Q: What does HSE06 on r2SCAN geometries give for a Zn atom (bonded to 4 O; 2.42 Å from the defect) (the lower in coupling of 2 such) at interstitial H (charge +1; as a hydroxyl; nearest metals In at 2.3 Å, Zn at 2.4 Å, Zn at 2.4 Å, Ga at 2.7 Å and In at 2.8 Å) in amorphous InGaZnO4 generated with a cooling rate of 3 K/ps (remark: such values missed their lab check; a learned potential made the glass; includes a lasting rearrangement of the glass; the sign means little, as η is near 1)?
A: The quadrupole coupling C_Q of ⁶⁷Zn is -23.4 MHz.